| Crystal | Space group | Theory | Volume [Å³/atom] |
|---|---|---|---|
| Cu2GdO4Tm | P-3m1 | r²SCAN | 15.3 |